Relaxed structures from a DFT study of these cases:
- MoCl5 adsorbed on a full inhibitor layer of octylphosphonic acid (bound by OctPO3H2 → OctPO3H2*; 4.5 per nm²) on amorphous Al2O3 with 7.2 OH per nm²
- the reaction [C8H18O3P]H* + MoCl5 → [C8H18O3P]MoCl4* + HCl at a full inhibitor layer of octylphosphonic acid (bound by OctPO3H2 → OctPO3H2*; 4.5 per nm²) on amorphous Al2O3 with 7.2 OH per nm²
- the reaction MoCl5 → MoCl4* + Cl* at a full inhibitor layer of octylphosphonic acid (bound by OctPO3H2 → OctPO3H2*; 4.5 per nm²) on amorphous Al2O3 with 7.2 OH per nm²
- the reaction O-H* + MoCl5 → O-MoCl4* + HCl at a full inhibitor layer of octylphosphonic acid (bound by OctPO3H2 → OctPO3H2*; 4.5 per nm²) on amorphous Al2O3 with 7.2 OH per nm²
- MoCl5 adsorbed on a full inhibitor layer of octylphosphonic acid (bound by OctPO3H2 → OctPO3H2*; 4.5 per nm²), less one molecule per cell, on amorphous Al2O3 with 7.2 OH per nm²
- the reaction [C8H17O3P]H* + MoCl5 → [C8H17O3P]MoCl4* + HCl at a full inhibitor layer of octylphosphonic acid (bound by OctPO3H2 → OctPO3H2*; 4.5 per nm²), less one molecule per cell, on amorphous Al2O3 with 7.2 OH per nm²
- the reaction O-H* + MoCl5 → O-MoCl4* + HCl at a full inhibitor layer of octylphosphonic acid (bound by OctPO3H2 → OctPO3H2*; 4.5 per nm²), less one molecule per cell, on amorphous Al2O3 with 7.2 OH per nm²
- the reaction MoCl5 → MoCl4* + Cl* at a full inhibitor layer of octylphosphonic acid (bound by OctPO3H2 → OctPO3H2*; 4.5 per nm²), less one molecule per cell, on amorphous Al2O3 with 7.2 OH per nm²

They can include metastable forms and reference structures, such as a clean host or a free molecule. Learned potentials proposed many of the starting structures, and made any amorphous part.

A slab (Al36C32H90O73P4), relaxed in r2SCAN+rVV10 with the first 52 atoms held:
235
Lattice="10.3634 0 0 -0.0736 10.699 0 0 0 37.5" pbc="T T F"
H 0.559 4.656 6
H 9.607 0.713 6.199
H 5.632 10.403 6.731
O 0.467 5.129 6.829
O 9.748 10.666 6.761
H 9.216 6.821 7.071
O 5.081 10.394 7.52
H 5.85 3.325 7.611
H 1.074 0.032 7.696
O 8.667 6.339 7.703
O 9.895 2.857 7.856
O 7.309 9.059 7.923
O 7.394 1.112 8.008
O 5.21 2.731 8.013
O 2.407 3.369 8.13
Al 9.449 4.684 8.081
Al 1.776 5.05 8.104
O 2.843 6.349 8.106
Al 8.641 10.293 8.097
O 1.708 0.529 8.281
Al 1.059 2.227 8.485
Al 5.694 1.061 8.626
O 7.882 4.029 8.639
O 9.609 8.793 8.656
Al 8.473 2.212 8.85
Al 5.698 9.097 8.78
Al 8.071 7.672 8.858
O 3.776 9.044 9.201
Al 3.864 3.176 9.336
O 0.419 4.942 9.326
O 9.387 0.712 9.424
Al 3.141 7.388 9.432
O 4.031 1.361 9.509
O 6.329 7.542 9.528
Al 2.936 10.63 9.5
O 5.972 10.427 9.972
Al 6.879 4.149 10.114
O 0.801 2.328 10.245
O 5.134 4.168 10.174
Al 10.305 8.272 10.16
O 1.593 7.613 10.329
O 9.011 7.104 10.36
O 7.605 2.534 10.503
O 2.728 4.054 10.619
Al 0.226 0.58 10.739
O 4.096 6.629 10.674
Al 0.954 4.024 10.782
O 1.936 10.629 10.955
O 7.274 5.504 11.122
Al 5.875 6.843 11.183
O 9.971 9.604 11.252
Al 4.009 4.947 11.604
Al 5.962 10.113 11.626
Al 8.887 5.92 11.699
O 9.994 4.51 11.897
Al 8.071 1.836 12.104
Al 2.036 7.189 12.086
O 6.426 8.46 12.192
O 9.775 1.265 12.295
O 4.437 10.546 12.414
O 6.914 0.577 12.602
O 5.259 5.979 12.603
O 0.306 7.416 12.633
Al 2.626 10.356 12.64
O 4.608 3.558 12.683
O 2.52 5.608 12.713
Al 10.139 9.116 12.88
O 2.81 8.515 12.977
O 7.76 3.188 13.208
O 2.39 1.455 13.256
O 8.572 5.952 13.5
O 0.978 10.185 13.475
Al 0.619 1.216 13.698
Al 3.598 2.594 13.713
Al 6.085 3.418 13.745
Al 9.416 4.273 13.812
Al 5.37 0.278 13.934
Al 7.13 8.52 13.868
O 8.872 8.648 13.963
O 0.133 2.855 14.218
Al 5.18 6.192 14.296
Al 9.973 6.929 14.321
O 5.15 1.944 14.428
O 0.455 5.367 14.437
Al 2.207 5.447 14.619
O 2.86 3.746 14.835
O 3.6 6.693 14.85
O 6.525 7.205 14.839
Al 2.907 8.369 14.822
O 6.46 9.92 14.799
O 3.743 10.122 14.764
O 6.024 4.746 14.887
H 0.656 3.189 14.959
O 1.106 7.882 15.107
O 0.254 0.721 15.495
O 8.569 4.259 15.51
Al 7.53 5.744 15.469
H 9.589 0.955 15.728
H 0.336 10.482 15.659
H 3.595 10.469 15.655
H 2.786 3.422 15.795
O 8.276 1.311 15.868
O 9.031 6.883 15.931
H 1.106 7.622 16.041
H 8.759 7.781 16.169
Al 7.157 10.691 16.217
Al 8.284 2.921 16.589
O 1.956 5.578 16.563
O 2.985 8.645 16.63
O 5.901 0.679 17.149
O 6.94 5.787 17.206
O 8.079 9.524 17.228
H 6.072 1.705 17.346
O 2.562 3.237 17.324
H 6.157 3.751 17.337
O 6.722 2.973 17.417
H 5.134 0.218 17.683
P 2.559 4.719 17.662
H 9.336 6.415 17.658
O 9.586 2.785 17.786
H 7.572 8.867 17.847
H 8.708 10.133 17.846
O 4.084 5.109 17.881
H 4.193 6.08 17.987
P 3.322 8.943 18.083
H 1.726 2.283 18.227
O 4.002 10.251 18.33
P 7.39 6.426 18.512
O 9.509 0.328 18.607
O 8.98 6.404 18.577
O 4.227 7.737 18.622
H 1.249 7.934 18.598
H 1.181 9.687 18.631
O 6.87 7.846 18.686
H 5.211 7.925 18.681
P 10.017 1.726 18.823
O 1.213 1.719 18.893
C 1.772 8.825 18.963
H 0.695 4.65 19.109
C 1.712 5.044 19.21
H 1.61 6.129 19.292
H 7.202 4.376 19.623
H 5.767 5.359 19.813
C 6.861 5.389 19.858
H 8.355 2.108 20.441
C 9.431 2.317 20.42
H 2.51 3.416 20.395
H 9.542 3.407 20.433
C 2.416 4.504 20.455
H 3.435 4.905 20.491
C 1.866 8.818 20.484
H 0.086 7.646 20.817
H 2.557 8.031 20.813
H 10.17 9.368 20.763
H 2.296 9.768 20.818
C 0.504 8.61 21.137
C 7.334 5.834 21.238
H 8.43 5.858 21.266
H 6.997 6.858 21.432
H 10.107 0.603 21.545
C 10.126 1.694 21.629
H 0.819 1.983 21.625
H 0.676 4.458 21.73
C 1.68 4.9 21.731
H 1.527 5.986 21.732
H 7.185 3.888 22.142
H 5.717 4.836 22.238
C 6.809 4.902 22.322
C 0.582 8.66 22.656
C 9.481 2.106 22.947
H 8.449 1.731 22.977
H 9.405 3.201 22.993
H 2.59 3.417 23.005
C 2.408 4.5 23.006
H 3.399 4.973 23.019
H 9.013 7.747 22.95
H 1.22 7.842 23.012
H 1.092 9.583 22.961
H 9.015 9.489 23.116
C 9.593 8.586 23.353
C 7.176 5.344 23.73
H 8.267 5.429 23.82
H 6.78 6.352 23.902
H 10.354 0.513 24.096
C 10.24 1.601 24.166
H 0.894 2.012 24.156
H 1.452 5.971 24.248
H 0.666 4.407 24.267
C 1.65 4.892 24.268
H 7.08 3.406 24.655
H 5.565 4.285 24.681
C 6.649 4.403 24.804
C 9.717 8.436 24.866
H 10.075 7.425 25.1
H 7.629 8.058 25.21
H 0.127 9.12 25.239
H 8.102 9.73 25.436
H 8.56 1.506 25.505
C 9.566 1.945 25.487
H 9.42 3.032 25.553
H 2.612 3.472 25.571
C 2.381 4.545 25.557
H 3.35 5.062 25.577
C 8.419 8.696 25.62
C 6.947 4.879 26.218
H 8.03 5.022 26.335
H 6.497 5.869 26.372
H 0.157 0.384 26.616
C 10.346 1.464 26.702
H 0.976 1.93 26.705
H 0.628 4.391 26.789
C 1.594 4.908 26.81
H 1.364 5.98 26.793
H 6.919 2.945 27.147
C 8.548 8.454 27.118
H 5.37 3.764 27.157
C 6.446 3.923 27.292
H 8.825 7.416 27.323
H 7.613 8.657 27.644
H 9.32 9.093 27.554
H 8.661 1.276 28.019
C 9.647 1.756 28.023
H 9.458 2.833 28.1
H 2.576 3.494 28.127
C 2.335 4.56 28.094
H 3.277 5.11 28.164
C 6.72 4.424 28.703
H 7.791 4.576 28.863
H 6.225 5.382 28.881
H 1.744 4.796 28.98
H 0.255 0.207 29.189
C 0.079 1.285 29.232
H 1.054 1.776 29.274
H 6.367 3.72 29.459
H 9.921 1.5 30.167

A slab (Al36C32Cl4H89MoO73P4, net moment 1 μB), relaxed in r2SCAN+rVV10 with the first 52 atoms held:
239
Lattice="10.3634 0 0 -0.0736 10.699 0 0 0 37.5" pbc="T T F"
H 0.559 4.656 6
H 9.607 0.713 6.199
H 5.632 10.403 6.731
O 0.467 5.129 6.829
O 9.748 10.666 6.761
H 9.216 6.821 7.071
O 5.081 10.394 7.52
H 5.85 3.325 7.611
H 1.074 0.032 7.696
O 8.667 6.339 7.703
O 9.895 2.857 7.856
O 7.309 9.059 7.923
O 7.394 1.112 8.008
O 5.21 2.731 8.013
O 2.407 3.369 8.13
Al 9.449 4.684 8.081
Al 1.776 5.05 8.104
O 2.843 6.349 8.106
Al 8.641 10.293 8.097
O 1.708 0.529 8.281
Al 1.059 2.227 8.485
Al 5.694 1.061 8.626
O 7.882 4.029 8.639
O 9.609 8.793 8.656
Al 8.473 2.212 8.85
Al 5.698 9.097 8.78
Al 8.071 7.672 8.858
O 3.776 9.044 9.201
Al 3.864 3.176 9.336
O 0.419 4.942 9.326
O 9.387 0.712 9.424
Al 3.141 7.388 9.432
O 4.031 1.361 9.509
O 6.329 7.542 9.528
Al 2.936 10.63 9.5
O 5.972 10.427 9.972
Al 6.879 4.149 10.114
O 0.801 2.328 10.245
O 5.134 4.168 10.174
Al 10.305 8.272 10.16
O 1.593 7.613 10.329
O 9.011 7.104 10.36
O 7.605 2.534 10.503
O 2.728 4.054 10.619
Al 0.226 0.58 10.739
O 4.096 6.629 10.674
Al 0.954 4.024 10.782
O 1.936 10.629 10.955
O 7.274 5.504 11.122
Al 5.875 6.843 11.183
O 9.971 9.604 11.252
Al 4.009 4.947 11.604
Al 5.961 10.108 11.625
Al 8.886 5.922 11.704
O 10.002 4.513 11.908
Al 8.069 1.835 12.102
Al 2.038 7.191 12.094
O 6.429 8.448 12.177
O 9.775 1.27 12.294
O 4.433 10.544 12.41
O 6.911 0.582 12.59
O 5.254 5.976 12.605
Al 2.624 10.352 12.646
O 4.609 3.549 12.659
O 2.526 5.612 12.721
O 0.313 7.413 12.652
Al 10.136 9.109 12.876
O 2.81 8.511 12.994
O 7.76 3.189 13.204
O 2.373 1.453 13.255
O 8.57 5.945 13.509
O 0.974 10.176 13.471
Al 0.602 1.205 13.704
Al 3.593 2.588 13.684
Al 6.079 3.412 13.724
Al 9.429 4.279 13.811
Al 5.371 0.277 13.93
Al 7.126 8.5 13.857
O 8.873 8.623 13.956
O 0.118 2.844 14.255
Al 5.165 6.185 14.299
Al 9.955 6.947 14.349
O 5.139 1.945 14.411
O 0.452 5.385 14.456
Al 2.209 5.443 14.62
O 6.43 9.883 14.748
O 2.865 3.749 14.795
O 6.518 7.186 14.828
Al 2.915 8.386 14.844
O 3.706 10.133 14.753
O 6.009 4.73 14.88
O 3.593 6.707 14.875
H 0.616 3.154 15.023
O 1.121 7.912 15.174
Al 7.523 5.743 15.448
O 0.162 0.659 15.466
O 8.552 4.248 15.509
H 0.231 10.413 15.6
H 3.587 10.499 15.64
H 9.489 0.883 15.679
H 2.717 3.376 15.73
O 8.183 1.254 15.814
O 9.008 6.862 15.955
H 1.099 7.575 16.082
H 8.727 7.755 16.248
Al 7.127 10.572 16.223
Al 8.3 2.85 16.499
O 1.981 5.539 16.571
O 3.131 8.763 16.705
O 5.839 0.6 17.059
O 8.051 9.321 17.054
O 2.394 3.122 17.205
H 6.038 3.71 17.18
O 6.86 5.756 17.186
H 6.142 2.05 17.286
O 6.645 2.959 17.298
P 2.52 4.579 17.629
H 5.245 0.165 17.672
O 9.554 2.72 17.716
H 9.337 6.048 17.693
H 8.652 9.842 17.661
O 4.079 4.816 17.829
H 4.206 5.779 18.036
H 7.486 8.411 18.036
H 1.646 2.145 18.127
P 3.071 8.445 18.181
H 0.925 9.501 18.269
P 7.393 6.242 18.521
H 0.851 7.741 18.453
O 9.337 0.288 18.589
O 8.947 5.925 18.588
O 3.771 7.239 18.676
O 1.153 1.517 18.75
P 9.951 1.637 18.759
O 7.147 7.743 18.768
C 1.386 8.645 18.771
O 3.856 9.725 18.938
H 0.632 4.664 19.024
C 1.683 4.927 19.174
H 1.725 6.012 19.287
H 6.611 4.311 19.593
Cl 4.575 1.884 19.762
H 5.566 5.71 19.809
C 6.609 5.375 19.851
H 8.359 2.487 20.232
C 9.444 2.347 20.325
C 1.339 8.805 20.291
H 2.06 3.199 20.416
H 9.882 3.346 20.409
C 2.25 4.276 20.433
H 3.337 4.393 20.456
H 1.518 9.861 20.523
Mo 4.551 10.38 20.497
H 9.565 8.947 20.622
Cl 6.786 10.544 20.551
H 2.16 8.236 20.741
H 10.214 7.317 20.758
C 0.056 8.368 20.991
H 8.167 5.185 21.342
C 7.161 5.611 21.255
H 9.375 0.493 21.417
H 7.25 6.686 21.444
Cl 4.764 8.306 21.499
C 9.748 1.512 21.562
H 0.565 4.963 21.601
H 0.469 1.425 21.7
C 1.657 4.891 21.696
H 2.017 5.924 21.797
H 6.144 3.908 22.099
H 5.224 5.401 22.145
Cl 3.496 0.387 22.333
C 6.23 4.986 22.289
C 0.239 8.543 22.496
H 8.034 2.272 22.602
H 0.393 9.607 22.719
C 9.104 2.122 22.799
H 1.173 8.046 22.791
H 1.579 3.088 22.859
H 9.522 3.124 22.969
H 3.081 3.968 23.025
C 1.995 4.1 22.952
H 9.311 6.946 23.137
H 8.538 8.522 23.136
C 9.479 8.005 23.369
C 6.666 5.231 23.724
H 8.806 0.299 23.892
H 7.652 4.778 23.893
H 6.794 6.309 23.878
C 9.262 1.283 24.056
H 0.403 4.987 24.101
H 10.328 1.097 24.244
C 1.468 4.745 24.226
H 1.975 5.707 24.384
H 5.526 3.617 24.587
H 4.697 5.162 24.583
C 5.676 4.693 24.75
C 9.803 8.152 24.853
H 7.575 2.143 25.073
H 0.391 7.645 25.06
H 9.97 9.211 25.086
C 8.635 1.94 25.277
H 1.118 2.917 25.299
H 9.102 2.921 25.439
C 1.64 3.869 25.459
H 8.583 6.531 25.546
H 2.7 3.613 25.581
H 7.776 8.084 25.568
C 8.733 7.591 25.778
C 6.11 4.936 26.189
H 6.262 6.011 26.345
H 8.269 0.139 26.394
H 7.087 4.465 26.361
C 8.754 1.111 26.546
H 0.065 4.778 26.602
H 9.813 0.892 26.74
C 1.122 4.516 26.736
H 1.647 5.466 26.897
H 4.143 4.897 27.049
H 4.957 3.346 27.064
C 5.115 4.42 27.22
C 9.081 7.744 27.252
H 10.017 7.23 27.486
H 9.209 8.796 27.519
H 7.087 1.993 27.571
C 8.148 1.795 27.764
H 0.751 2.678 27.821
H 8.62 2.776 27.896
H 8.303 7.327 27.895
C 1.282 3.623 27.958
H 2.335 3.385 28.131
C 5.565 4.673 28.652
H 5.691 5.743 28.836
H 7.812 0.004 28.939
H 0.892 4.097 28.861
H 6.524 4.189 28.851
C 8.297 0.978 29.04
H 9.351 0.798 29.266
H 4.842 4.294 29.377
H 7.854 1.485 29.898
